Sr2ZnCd3Sn2Si2 [C2] (on the lattice of Sr2ZnCd3Ge2Si2) was studied in DFT (PBEsol), where its density of states within about 0.2 eV of the Fermi energy equals 0.244 states/eV per atom. Nb2PbBaO6 [Fm-3m, #225] (at 7.5 GPa) was studied in r2SCAN+SOC, where its density of states within about 0.2 eV of the Fermi energy equals 0.372 states/eV per atom. IrTi [Pnma, #62] was studied in SOGGA11 (remark: doubtful: it relaxed to a cell whose proportions differ from the given one's by over 8%), where its density of states within about 0.2 eV of the Fermi energy equals 0.845 states/eV per atom. Ta2TiN3 [Amm2] was studied in DFT (PBEsol), where its density of states within about 0.2 eV of the Fermi energy equals 0.492 states/eV per atom, its Hill shear modulus equals 219.7 GPa, its modulus of elasticity (Hill average) equals 537.5 GPa, its Drude plasma energy ħω_p averaged over directions equals 3.413 eV, its bulk resistivity × MFP, directional mean equals 13.68 10⁻¹⁶ Ω m² and its ν_VRH equals 0.223. Bi2Cd2NaK [P4mm, #99] (on the lattice of KNaMg2Bi2) was studied in AM05, where its density of states within about 0.2 eV of the Fermi energy equals 0.108 states/eV per atom. Within DFT-LDA, GaNiLa [P4/nmm, #129] is found to have a density of states within about 0.2 eV of the Fermi energy of 0.645 states/eV per atom. Within DFT (PBEsol), Hf2IrRh [Fm-3m] is found to have a density of states within about 0.2 eV of the Fermi energy of 0.846 states/eV per atom, a Fermi-surface average of vF of 4.955 10⁵ m/s, a Drude plasma energy ħω_p averaged over directions of 6.376 eV and a bulk resistivity × MFP, directional mean of 7.051 10⁻¹⁶ Ω m². Within DFT (PBEsol), Pd5ZnTa4 [Cmmm, #65] is found to have a density of states within about 0.2 eV of the Fermi energy of 0.773 states/eV per atom, a Hill shear modulus of 67.66 GPa, a modulus of elasticity (Hill average) of 182.8 GPa, a ν_VRH of 0.351, a vL (polycrystal) of 4.567 km s⁻¹ and a vt (polycrystal) of 2.188 km s⁻¹. Cu4CaSb2 [R-3m, #166] was studied in optB88-vdW, where its density of states within about 0.2 eV of the Fermi energy equals 0.265 states/eV per atom. Within DFT (PBEsol), Al3InN2As2 [P3m1, #156] (+0.5% biaxial strain in the (11-20) plane) is found to have a density of states within about 0.2 eV of the Fermi energy of 0.091 states/eV per atom, a strain energy of 0.475 meV per atom and a direction-averaged in-plane stress σip (positive for tension) of 0.846 GPa. Within HISS, ordered Ti1.5Hf0.5In [P4/mmm, #123] is found to have a density of states within about 0.2 eV of the Fermi energy of 0.566 states/eV per atom. Mg3Sr [Fm-3m] was studied in rSCAN, where its density of states within about 0.2 eV of the Fermi energy equals 0.604 states/eV per atom and its Fermi-surface average of vF equals 5.758 10⁵ m/s. Within r2SCAN meta-GGA, PdMoTa2 [Fm-3m, #225] is found to have a density of states within about 0.2 eV of the Fermi energy of 1.014 states/eV per atom, a Fermi-surface average of vF of 3.679 10⁵ m/s, a Drude plasma energy ħω_p averaged over directions of 5.705 eV and a bulk resistivity × MFP, directional mean of 6.833 10⁻¹⁶ Ω m². Cu4Si [I4/m, #87] (+2.25% uniaxial strain along [001], other dimensions held) was studied in WC, where its density of states within about 0.2 eV of the Fermi energy equals 0.270 states/eV per atom. Cu2Ni3La [P6/mmm, #191] was studied in HSE06 hybrid DFT, where its density of states within about 0.2 eV of the Fermi energy equals 0.310 states/eV per atom. Within DFT (PBEsol), Rh3V [Pm-3m, #221] (-2.4% uniaxial strain along [001]) is found to have a density of states within about 0.2 eV of the Fermi energy of 0.590 states/eV per atom, a Fermi-surface average of vF of 4.886 10⁵ m/s, a strain energy of 8.065 meV per atom and a σ_uniaxial (tensile > 0) of -8.176 GPa. Within vdW-DF-C09, PdSi2 [Fm-3m, #225] (on the lattice of NiSi2) is found to have a density of states within about 0.2 eV of the Fermi energy of 0.272 states/eV per atom and a Fermi-surface average of vF of 6.753 10⁵ m/s. CaAg2Si2 [I4/mmm] was studied in rSCAN, where its density of states within about 0.2 eV of the Fermi energy equals 0.267 states/eV per atom. Y3InN [Pm-3m] (+2.25% biaxial strain in the (001) plane, other dimensions held) was studied in WC, where its density of states within about 0.2 eV of the Fermi energy equals 0.424 states/eV per atom. Within TM, BaZn2Si2 [I4/mmm] is found to have a density of states within about 0.2 eV of the Fermi energy of 0.176 states/eV per atom. Within HSE06 hybrid DFT, PtAu2 [Immm, #71] (on the lattice of Rh2Pt) is found to have a density of states within about 0.2 eV of the Fermi energy of 0.253 states/eV per atom and a Fermi-surface average of vF of 11.94 10⁵ m/s. Within r2SCAN+SOC, Rh2In2Sn [P-3m1] is found to have a density of states within about 0.2 eV of the Fermi energy of 0.413 states/eV per atom. Within optB86b-vdW, Ru3Mo [P6_3/mmc, #194] is found to have a density of states within about 0.2 eV of the Fermi energy of 1.008 states/eV per atom. Within DFT-LDA, ZnTi2N MAX phase (+2.4% uniaxial strain along [1-100]) is found to have a density of states within about 0.2 eV of the Fermi energy of 0.536 states/eV per atom.